## zircon-type ZrSiO4, zirconium-site lanthanum complexed with the hydrogen interstitial (La(Zr)–H(i)), charge +2, spin 1, about C1 symmetry, nucleus: O with 1 Si at 1.66 Å and 2 Zr at 2.23 to 2.31 Å, 7.93 Å from the atom with the most spin
r2SCAN on HSE06 geometries results
remark: the defect's images may have set the spin's place
¹⁷O quadrupole coupling constant: -4.59 MHz
Voronoi spin population of the atom: 0.385 electrons

## monoclinic ZrO2 (P21/c), zirconium-site indium (InZr), charge 0, spin 1/2, about C1 symmetry, nucleus: In with 6 O at 2.10 to 2.36 Å, part of the defect, 2.5 Å from the atom with the most spin
PBEsol on HSE06 geometries results
remark: a lower, rearranged state exists
quadrupolar coupling constant C_Q of ¹¹⁵In: 148 MHz
Voronoi spin population of the atom: 0.003 electrons

## amorphous mixed oxide of indium, gallium and zinc in the atomic proportions 1:2:1, Zn atom (bonded to 5 O; to 4 O without the defect; 3.97 Å from the defect) at an O vacancy (charge 0; the missing O was bonded to 1 In, 1 Ga and 1 Zn; nearest metals Ga at 1.6 Å, Zn at 1.8 Å, In at 2.5 Å, Zn at 3.2 Å and Ga at 3.3 Å)
r2SCAN results
remark: such values missed their lab check; a learned potential made the glass
⁶⁷Zn quadrupolar coupling constant C_Q: -20.5 MHz
asymmetry parameter η of the electric field gradient tensor: 0.88

## rutile GeO2 (P42/mnm), Cd on Ge's site
DD-RSH-CAM results
shortest Cd–O bond length, q = 0: 2.04 Å
off-center displacement of Cd (charge state 0): 0.00 Å
shortest Cd–O bond length, q = -1: 2.07 Å
off-center displacement of Cd (charge state -1): 0.00 Å
shortest Cd–O bond length, q = -2: 2.12 Å
off-center displacement of Cd (charge state -2): 0.00 Å

## bixbyite La2O3, oxygen-site hydrogen (HO), at the chemical-potential limit giving the lowest formation energy, Δμ(H) = -1.09 eV, Δμ(O) = -6.12 eV (elemental references)
r2SCAN with HSE06 band edges results
remark: not checked against measurements
formation energy E_f of the defect with charge +1 for a Fermi level at the top of the valence band: -3.78 eV
defect formation energy with E_F halfway between the VBM and CBM: -1.32 eV

## 2H-WSe2 (P63/mmc) substitutionally doped with nitrogen to 3.2×10²⁰ cm⁻³ (1% of the selenium sites), layered bulk, neutral dopants in a periodic supercell, undoped r2SCAN+rVV10 lattice parameters, without SOC
r2SCAN on r2SCAN+rVV10 geometries results
remark: not checked against measurements; its carriers are neither clearly free nor bound
magnetic moment per impurity atom: 0.75 μ_B
N magnetic moment: 0.12 μ_B
magnetization on the sites adjacent to N: 0.05 μ_B

## amorphous gallium-zinc oxide (1:1 Ga:Zn), O atom (of a hydroxyl; neighbours Zn at 1.89 Å (which has 2 O), Zn at 1.97 Å (4 O); H at 0.984 Å; 0.98 Å from the defect) at interstitial H (charge -1; as a hydroxyl; nearest metals Zn at 2.3 Å, Zn at 2.4 Å, Ga at 2.6 Å, Zn at 2.9 Å and Ga at 2.9 Å)
HSE06 ΔSCF on r2SCAN geometries results
remark: a learned potential made the glass; metals trap two of the electrons; includes a lasting rearrangement of the glass; without the cell's charged background, about 0.2 eV higher per unit of positive charge
O 1s XPS binding energy shift vs. the mean over O atoms in the defect-free film: 0.85 eV

## o-HfO2 (Pca21), hafnium-site strontium complexed with hafnium-site strontium (SrHf–SrHf), charge 0, spin 1, about C1 symmetry, nucleus: Sr with 8 O at 2.32 to 3.02 Å, part of the defect, 2.32 Å from the atom with the most spin
HSE06 results
remark: the electron may be partly the host's own
electric quadrupole coupling constant of strontium-87: 45.9 MHz
η_Q: 0.65
Voronoi spin population of the atom: 0.029 electrons
N_s↑ − N_s↓ in the atom's PAW sphere: 0.008 electrons
p contribution to the site's PAW-sphere spin magnetisation: 0.017 electrons
d contribution to the site's PAW-sphere spin magnetisation: 0.017 electrons

## initially bare CoSi2(111), ending in a Si-Co-Si trilayer, after adsorbing 8.2 Cl per nm², reaction 1/2 Cl2(g) → Cl(surface), 1.10 nm² cell
r2SCAN+rVV10 results
remark: not checked against measurements
avg. reaction energy, zero to current coverage: -2.37 eV
avg. reaction energy, initial coverage 3.6 nm⁻², final coverage as stated: -2.48 eV

## alpha-Al2O3, aluminum-site silicon complexed with a native oxygen interstitial (Si(Al)–O(i)), charge -1, C1 symmetry, local vibrational mode: the 2nd highest of 2, mostly of atoms other than the defect's Si and O
r2SCAN results
remark: its lab check passed, but had no case like this
harmonic frequency: 951 cm⁻¹
ω_harm (80-site cell, 1 k-point): 968 cm⁻¹
wavenumber ν̃ in the harmonic approximation (Si-30 replacing Si-28 on the defect's Si site): 950 cm⁻¹
harmonic wavenumber ν̃ with a nearby oxygen-16 atom replaced by oxygen-18: 927 cm⁻¹

## low quartz (SiO2), silicon-site gallium complexed with silicon-site zirconium (GaSi–ZrSi), charge 0, spin 1/2, about C1 symmetry, nucleus: Ga with 4 O at 1.75 to 1.93 Å, part of the defect, 1.93 Å from the atom with the most spin
HSE06 results
remark: HSE06, which gave the structure, may spread the hole too far; the isotropic part lacks core polarization
Fermi contact term for ⁶⁹Ga: -73.3 MHz
b(⁶⁹Ga) (axial hf term, A∥ = a + 2b): -1.20 MHz

## the reaction HCN* → CN* + H* on Al/Cu-terminated η2-CuAl(001) (axes b < c < a)
harmonic transition-state theory on optB88-vdW//rev-vdW-DF2 results
remark: the same calculation in rev-vdW-DF2 missed its lab check on barriers
log10(k_f/s⁻¹) at 200 °C: 7.0
log10(k_f/s⁻¹) at 300 °C: 8.1
log10(k_f/s⁻¹) at 400 °C: 8.8
common logarithm of the rate constant of the back reaction in s⁻¹ per site, at 300 °C and unit coverages: 5.1
base-10 logarithm of the reactive sticking coefficient at 300 °C: 0.0

## amorphous Si2N2O terminated with 1.7 NH2, 3.4 OH and 3.4 NH groups per nm², etch step (*NH)2(*O)SiF + HCl(g) → (*NH)(*O)SiClF + *NH2 (HCl breaking the Si-N back bond), before its 1.71 Å bond breaks, the reacting Si has bonded neighbors F at 1.59 Å, O at 1.64 Å and N at 1.69 and 1.71 Å, simulation cell area 1.18 nm²
r2SCAN+rVV10 results
remark: a proton is already shared or passed in the adsorbed state; one patch of a glass that a learned potential made; one site of one small amorphous model; the surface is metastable, as it has a lower form
zero-point energy correction to the adsorption energy prior to reaction: 0.13 eV

## amorphous mixed oxide of indium, gallium and zinc in the atomic proportions 1:4:1, O atom (bonded to 3 Ga; 2.90 Å from the defect) at interstitial H (charge -1; as a hydroxyl; nearest metals Ga at 2.5 Å, Zn at 2.5 Å, Ga at 2.5 Å, Ga at 2.5 Å and Ga at 2.7 Å)
r2SCAN results
remark: such values missed their lab check; a learned potential made the glass; metals trap two of the electrons, and in HSE06 such forms are almost never as stable as charge +1; includes a lasting rearrangement of the glass
nuclear quadrupole coupling constant C_Q of ¹⁷O: -3.71 MHz
asymmetry parameter η of the electric field gradient tensor: 0.89

## Mg substituting for the Ga of a Ga dangling bond with three N back-bonds near the interface of Si3N4 on the polar faces of GaN, Si3N4/GaN interface 1, gallium-polar (0001) orientation of the GaN, 0.6 Å into the GaN
TASK results
remark: one site in one model; shallow levels aren't counted; the defect moves or rebonds away from this site
thermodynamically stable charge state for E_F at the GaN valence band maximum: 0.00 e
stable charge state for the Fermi level at the GaN conduction band minimum: -2 e

## surface formed when 6.8 Br atoms per nm² are added to clean Si(100) with p(2×2) dimer buckling, recoil ejection of SiBr from the surface, center-of-mass impulse on SiBr along the outward normal, with its Si atom 2.10 Å below the highest atom and 3 Si-Si bonds to the substrate, cell area 1.18 nm², T = 0 K
HSE06 on r2SCAN geometries results
remark: the same calculation in r2SCAN missed its lab check on differences between elements' cohesive energies
energy to remove a neutral SiBr fragment to infinity without any relaxation: 6.19 eV